First-principles data

Within optB88-vdW//rev-vdW-DF2, SiH adsorbed on Ni-terminated δ-Ni2Si(100) (axes b < a < c) (A = 1.05 nm²) (remark: not checked against measurements; lies above a mixture of thinner and denser layers in rev-vdW-DF2) is found to have a mean formation energy per adsorbate (3.8 per nm², against SiH4(g) and H2(g)) of -0.81 eV and a mean formation energy per adsorbate (5.7 per nm², against SiH4(g) and H2(g)) of -0.79 eV. Within RPBE//rev-vdW-DF2, the reaction Mo(N(CH3)2)* + O* → Mo(CH3NCH2)* + OH* on Mo(110) (remark: this method puts whole depositions too far uphill) is found to have a reaction energy (each species adsorbed separately) of 0.56 eV. The mean line of the regular O atoms inside the amorphous HfO2 in a stack of GaN(0001)–HfO2 interface structure was studied in PBEsol ΔSCF on HSE06 geometries (remark: one small model of the interface), where its core-level O 1s binding energy (from the valence band maximum of GaN, calibrated to one measured line) equals 529.21 eV. Within rev-vdW-DF2, the reaction IrCl(CO)* → Ir(CO)* + Cl* on Ir(111) (remark: this method puts whole depositions too far uphill) is found to have a reaction energy (each species adsorbed separately) of 0.48 eV. RhF adsorbed on Rh(111) was studied in rev-vdW-DF2 (remark: this method missed its lab check), where its formation energy (against Rh(s), HF(g) and H2(g)) equals 1.03 eV. Within harmonic transition-state theory on RPBE//rev-vdW-DF2, the reaction Ir(Me-amd)* + H* → Ir* + HMe-amd* on Si-terminated IrSi(011) (axes b < a < c) (HMe-amd: N,N'-dimethylacetamidine, Me-amd: N,N'-dimethylacetamidinate) (remark: the saddle is only one stage's, and another may be higher; a lower minimum lies just before the saddle; DFT didn't follow the whole path) is found to have a log10 of the forward rate constant in s⁻¹ (200 °C, per site at unit coverages) of 2.1, a log10 of the forward rate constant in s⁻¹ (300 °C, per site at unit coverages) of 3.9 and a log10 of the forward rate constant in s⁻¹ (400 °C, per site at unit coverages) of 5.2. Within HSE06 on r²SCAN geometries, an O atom (bonded to 1 In, 1 Ga and 1 Zn; 3.67 Å from the defect) at an O vacancy holding one H (charge +1; as H on metal; the missing O was bonded to 2 In and 2 Zn; nearest metals In at 1.9 Å, In at 2.4 Å, Zn at 2.8 Å, Zn at 2.8 Å and Zn at 3.0 Å) in melt-quenched amorphous InGaZnO4 (quench rate 270 K/ps) (remark: such values missed their lab check; a learned potential made the glass) is found to have a quadrupole coupling C_Q of ¹⁷O of 5.24 MHz. Within r²SCAN with semicore states, an O atom (bonded to 2 In and 1 Ga at 1.83 to 2.31 Å) in amorphous In-Ga-Zn oxide (In:Ga:Zn = 3:2:1) (defect-free, quenched sample 2) (remark: such values missed their lab check; a learned potential made the glass) is found to have a quadrupole coupling C_Q of ¹⁷O of 4.46 MHz. The reaction nPrCOOH → C4H7O2* + H* (by C-H scission; nPrCOOH = butanoic acid) on bare Ru(0001) (1.01 nm² cell) was studied in optB88-vdW//r²SCAN+rVV10 (remark: r2SCAN+rVV10 missed its lab check on barriers), where its activation barrier (from the adsorbed state) equals 0.54 eV and its transition-state energy (relative to the separated reactants) equals -0.57 eV. A Hf atom (bonded to 6 O at 1.95 to 2.54 Å; 5.3 Å into the amorphous HfO2 from the interface) in a stack of HfO2 on (001) silicon was studied in HSE06 ΔSCF (remark: atoms' shifts narrowly missed their lab check; one small model of the interface; the frozen core made Hf's shifts 21% too large in test molecules), where its core-level Hf 4f binding-energy shift (relative to the mean line inside the amorphous HfO2) equals 0.31 eV. Within ωB97M-V//ωB97X-D3(BJ), the gas-phase ion-pair formation e⁻ + In(MeCp) → In⁺ + MeCp⁻ + e⁻ (remark: not checked against measurements) is found to have a thermochemical threshold energy at 0 K of 7.20 eV. A Cl-on-Al substitution in zirconium trialuminide (space group #139) (D0_23-ordered, aluminum site at Wyckoff 4e) was studied in PBEsol (remark: not checked against measurements), where its formation energy relative to that of Cl's most stable site (extreme Al-rich limit, where a native defect costs no energy) equals 2.05 eV, its formation energy relative to that of Cl's most stable site (extreme Zr-rich limit, where a native defect costs no energy) equals 0.00 eV and its formation energy relative to that of Cl's most stable site (chemical potentials midway between their two extremes) equals 0.32 eV. Within r²SCAN ΔSCF on r²SCAN+rVV10 geometries, a C atom (in a molecule with no bond to the surface; bonded to 3 H and Si; one of 2 alike) of intact adsorbed SiMe2(NMe2)2 on amorphous SiO2 bearing 4.1 OH groups per square nanometer (coverage 0.69 × 10¹⁴ cm⁻²) (remark: not checked against measurements; one small patch, and a learned potential made the glass; the surface is metastable, as it has a lower form) is found to have a core-level C 1s binding-energy shift (relative to C bonded to 3 H and Si in gaseous SiMe2(NMe2)2) of 0.73 eV, an initial-state part of the C 1s shift (relative to C bonded to 3 H and Si in gaseous SiMe2(NMe2)2) of 1.19 eV and a final-state (screening) part of the C 1s shift (relative to C bonded to 3 H and Si in gaseous SiMe2(NMe2)2) of -0.46 eV. an unsupported 7-cation-layer (101) slab cleaved from ferroelectric o-Hf0.5Zr0.5O2 (Pca21) (c-axis polarization, alternating hafnium and zirconium planes, uncovered surfaces) was studied in r²SCAN+rVV10 (remark: not checked against measurements), where its polar displacement in the film's middle as a share of the bulk's (along the bulk's direction) equals 57 %, its polar displacement of the cations relative to the anions in the film's middle (in-plane magnitude) equals 0.167 Å and its polar displacement of the cations relative to the anions in the film's middle (toward the positive face) equals 0.064 Å. An O atom (bonded to C, and to Ti of the surface; O-C 1.17 Å, O-surface Ti 2.45 Å; one of 3 alike) of intact adsorbed W(CO)6 on bare TiN(100) (coverage 0.86 per nm²) was studied in r²SCAN on r²SCAN+rVV10 geometries, where its Bader charge of O (ground state) equals -1.23 e, its Bader charge of O (with the core hole, counting its charge) equals -0.79 e, its adsorbate's gain of Bader electrons with the core hole (which overstates the charge transfer) equals 0.82 and its range of the initial-state O 1s shifts over the like atoms (highest less lowest) equals 0.13 eV. Within r²SCAN with HSE06 band edges, a H-on-O substitution in α-beryllium oxide (using elemental reference phases for the atomic chemical potentials) (remark: not checked against measurements) is found to have a formation energy with Fermi level in mid gap of 6.71 eV and a most stable charge with Fermi level in mid gap of 1 e. the first intermediate of Si–O bond scission in Si(OSiH3)F2-OSiH3 (SiO2 cluster model) by aqueous H2F3⁻ (3 further explicit waters, etchant at 1 mol/L, associative path; at this point: adduct) was studied in ωB97M-V/SMD//B3LYP-D4, where its Si-O Wiberg bond order (bond to the leaving group) equals 0.66, its intrinsic atomic orbital charge on the central Si equals 1.99 e and its intrinsic atomic orbital charge on the leaving O equals -1.01 e. the reaction AlHCl2* → AlHCl* + Cl* on Al-terminated RuAl(100) was studied in harmonic transition-state theory on r²SCAN+rVV10//rev-vdW-DF2 (remark: the same calculation in rev-vdW-DF2 missed its lab check on barriers), where its log10 of the forward rate constant in s⁻¹ (200 °C) equals 3.2, its log10 of the forward rate constant in s⁻¹ (300 °C) equals 4.9, its log10 of the forward rate constant in s⁻¹ (400 °C) equals 6.1, its log10 of the backward rate constant in s⁻¹ (300 °C, per site at unit coverages) equals 10.1 and its log10 of the reaction probability per collision from the gas (300 °C) equals 0.0. HfO2:Ti (Pca2₁, Ti on 6.25% of cation sites) (film orientation (001), biaxial strain -3%, one Hf30Ti2O64 SQS, switching path: uniform, via Pbcm, oxygen through the cation planes) was studied in HSE06 on r²SCAN+rVV10 geometries, where its computed band gap (at the transition state) equals 4.80 eV. A Zn atom (bonded to 4 O; 3.52 Å from the defect) at an O vacancy holding one H (charge +1; as H on metal; the missing O was bonded to 4 Zn; nearest metals Zn at 2.1 Å, Zn at 2.3 Å, Zn at 2.4 Å, Zn at 2.6 Å and Zn at 3.3 Å) in amorphous mixed oxide of indium, gallium and zinc in the atomic proportions 1:1:4 was studied in r2SCAN (remark: such values missed their lab check; a learned potential made the glass; includes a lasting rearrangement of the glass), where its quadrupole coupling C_Q of ⁶⁷Zn equals 26.3 MHz and its field-gradient asymmetry η equals 0.45. The reaction O-H* + MoO2Cl2 → O-MoO2Cl* + HCl at a full inhibitor layer of bis(dimethylamino)dimethylsilane (bound by SiMe2(NMe2)2 + H* → SiC4H12N* + C2H7N; 1.8 per nm²) on amorphous Al2O3 surface bearing 7.2 OH groups per nm² (supercell area of 1.11 nm²) was studied in HSE06-D3(BJ)//r²SCAN+rVV10 (remark: not checked against measurements; one patch of a glass that a learned potential made; the slab has a lower form), where its transition-state energy (relative to the separated reactants) equals -0.50 eV, its activation barrier (from the adsorbed state) equals 1.15 eV, its reaction energy (from the separated reactants to the adsorbed products) equals -1.07 eV and its reaction energy (from the separated reactants to the separated products) equals -0.97 eV. Within PBEsol, rutile TiO2 with 2 Ce for Ti in 8 formula units (one quasi-random cell, stress-free, space group P1) (remark: not checked against measurements; the rutile cell is partly reconstructed) is found to have a computed band gap of 1.66 eV. the activated complex in the gas-phase protolytic reaction IrF6 + (CH3)3CNH2 → Ir((CH3)3CNH)F5 + HF (via the spin-doublet route) was studied in ωB97X-D3(BJ), where its magnitude of the imaginary frequency equals 667 cm-1, its total Hirshfeld charge on the first reactant's atoms equals -0.35 e and its net spin population on the first reactant's atoms equals 1.11. Randomly placed interstitial N atoms in RhAl (space group Pm-3m) (2.8 per 100 lattice sites) was studied in PBEsol, where its root-mean-square displacement of the atoms from their lattice sites equals 0.10 Å, its largest principal strain against the perfect crystal at equal volume (in any cell, uncertain by up to 2 points) equals 1.3 %, its mean number of Al neighbors of an interstitial equals 2 and its mean number of Rh neighbors of an interstitial equals 2.7. the gas-phase abstraction reaction of H atoms with BBr3 to give BBr2 and HBr was studied in ωB97X-D3(BJ), where its reaction entropy at 298 K and 1 bar equals 53.7 J/(mol K) and its zero-point contribution to the reaction enthalpy equals 9.7 kJ/mol. Within rev-vdW-DF2, Si(CH3)3(OC(CH3)(CHC(CH3)(O))) adsorbed on Ni(111) is found to have a zero-point energy change on adsorption of -0.02 eV, a net Bader charge on the adsorbate of -0.57 e, a work function change on adsorption (one adsorbate per 1.32 nm²) of -1.29 eV and a highest harmonic wavenumber of the adsorbate of 3030 cm-1. the gas-phase reaction CH3CH2OH + Si(NH2)4 → NH3 + Si(NH2)3(OCH2CH3) (second reactant: a molecular model of an amino group; surface modeled: silicon nitride) was studied in ωB97X-D3(BJ), where its activation entropy at 298 K and 1 bar (from separated reactants, singlet path) equals -167.4 J/(mol K) and its zero-point contribution to the activation enthalpy (from separated reactants, singlet path) equals -1.2 kJ/mol. An In atom (with a share of the trapped electrons; neighbours O at 2.07, 2.16, 2.25 and 2.55 Å; nearest metal Ga at 2.57 Å; 5.26 Å from the defect) at interstitial H (charge -1; as a hydroxyl; nearest metals In at 2.6 Å, Ga at 2.7 Å, In at 2.7 Å, In at 3.1 Å and Zn at 3.2 Å) in amorphous mixed oxide of indium, gallium and zinc in the atomic proportions 10:1:1 was studied in HSE06 on r²SCAN geometries (remark: such values missed their lab check, which had only other elements; a learned potential made the glass; metals trap two of the electrons, and in HSE06 such forms are almost never as stable as charge +1; includes a lasting rearrangement of the glass), where its quadrupole coupling C_Q of ¹¹⁵In equals -385 MHz and its field-gradient asymmetry η equals 0.49. The reaction Zr(C2H5)2* + 2 F* → Zr vacancy + ZrF2(C2H5)2(g) at a top Zr atom (originally bonded to 6 F) on beta-ZrF4 (-111) (cell area 1.80 nm²) was studied in ωB97M-V//r²SCAN+rVV10 (remark: not checked against measurements), where its desorption energy of the etch product equals 2.30 eV. Within LAK on r²SCAN geometries, the Fd-3m germanium host with aluminum impurities at 3.12% occupancy of the Ge site (1.4×10²¹ cm⁻³) (neutral dopants arranged periodically, fixed undoped r2SCAN cell, without spin-orbit interaction, Ec evaluated at L) (remark: not checked against measurements) is found to have a Fermi level below the valence band edge (undoped host with as many holes in jellium) of 0.484 eV. Within RPBE//rev-vdW-DF2, the reaction Pt(CH3)2(CO)2(g) + 1/3 Si3H8(g) → PtSi(s) + 2 CO(g) + 4/3 H2(g) + 2 CH3(g) (remark: this method missed its lab check, putting depositions too far uphill) is found to have an electronic reaction energy of 2.69 eV, a reaction free energy with each gas at 1 bar (200 °C) of -0.11 eV, a reaction free energy with each gas at 1 bar (300 °C) of -0.62 eV and a reaction free energy with each gas at 1 bar (400 °C) of -1.12 eV. Within r²SCAN+rVV10, P42/nmc-phase ZrO2 with 6.25% Gd and 3.12% Ce cation substitution, compensated by vacancies on 1.56% of the O sites (fully relaxed Zr29Gd2CeO63 supercell, one special quasi-random structure) (remark: this method missed its lab check) is found to have an energy relative to the polar Pca21 phase of -4.8 meV per formula unit.